DFT results

- Ti2Zr [P6/mmm, #191]: DFT-r2SCAN modulus of elasticity in shear 50 GPa, Young's modulus 128 GPa
- MnSb2O6 [P321, #150]: r2SCAN+U (remark: with a gain too small to trust) spin rotation per unit length along the spiral propagation direction 148 ° per nm, spin-spiral period 24 Å, canting angle from collinear alignment of the spin spiral's closest spins that rotate relative to each other 70 degrees
- Y6As5Se [C2/m, #12]: DFT-r2SCAN formation enthalpy -1.90 eV per atom
- AlInO2 [R-3m, #166]: r2SCAN+rVV10 calculated density 6.21 g cm⁻³, signed distance to the hull of all other phases (positive above) 60 meV/atom, energy of cohesion 5.47 eV per atom, density of states at the Fermi energy 0.00 per eV per atom
- MoTa (0 1 0) [Cmmm, #65]: r2SCAN+rVV10 E_vac − EF 4.86 eV
- CuCo3Dy3 (0 1 0) [Cmcm, #63]: DFT-r2SCAN E_vac − EF 3.27 eV
- AlY24La7O48 [R-3, #148]: DFT-HSE06 magnetic moment 0.00 Bohr magnetons per atom
- Zn5Te4S [I-4, #82]: r2SCAN+rVV10 calculated density 5.51 g cm⁻³, signed distance to the hull of all other phases (positive above) 22 meV/atom, energy of cohesion 2.73 eV per atom
- Cr5Se8 [C2/m]: r2SCAN+rVV10 atomic volume 22.4 Å³/atom
- Zr2N [P42/mnm], (110) surface: r2SCAN+rVV10 E_vac − EF 3.42 eV
- HgMnCl4 [R-3m], (0001) surface: HSE06, as a correction to r2SCAN+rVV10 HSE06 depth of the valence band maximum below the vacuum level 7.91 eV, HSE06 electron affinity of the most stable surface 4.52 eV
- Fe10OF19 [Amm2], (010) surface: r2SCAN+U surface energy γ 0.88 J/m^2
- scheelite-type VYO4 [I4_1/a, #88], substitutional palladium on the yttrium site: the study of a defect (r2SCAN, against HSE06's band edges) mid-gap defect formation energy in the most favourable chemical-potential limit 1.87 eV
- GaZr4N2 (1 3 0) [Cmcm, #63]: the study of adsorption in HSE06 (starting from r2SCAN's structures) adsorption energy E_ads of O at the HSE06 level -3.064 eV
- Sn6TiLa17O36 (1 0 0) [P1, #1]: DFT-r2SCAN surface energy γ 0.67 J/m^2
- pyrolusite (MnO2): DFT-r2SCAN B0 256 GPa [measured: bulk modulus = 260 GPa (pyrolusite, isothermal)]
- ZrSc8N6 [R-3, #148], interstitial silicon: DFT-r2SCAN binding energy of a single interstitial Si atom -0.23 eV, ΔV on adding one Si atom 20.6 Å3, change in total magnetization of the cell upon insertion of one Si atom 0.00 μ_B
- Sc4TlS6 [Cmcm, #63]: r2SCAN+rVV10 magnetic moment 0.00 Bohr magnetons per atom
- Sc3Cu3Sb4 [I-43d], (310) surface: DFT-r2SCAN surface energy γ 0.81 J/m^2
- Al3Ni5 (2 2 1) [Cmmm, #65]: the study of adsorption in the RPA (on RPBE's orbitals and structures) RPA energy of atop CO relative to its most stable non-atop site 0.15 eV
- CuBC4N4 [P-43m, #215]: r2SCAN+rVV10 B0 71 GPa
- K3SbS3 [P2_13, #198]: DFT-HSE06 calculated band gap 3.55 eV
- AlNb3C2 [P6_3/mmc, #194], isolated Li solute atom: DFT-r2SCAN E_sol(Li) 0.86 eV, dissolution energy of lithium at saturation 0.86 eV, volume change per Li solute atom 2.5 Å3
- FeCaC [P4/nmm, #129]: r2SCAN+rVV10 magnetic moment 0.00 Bohr magnetons per atom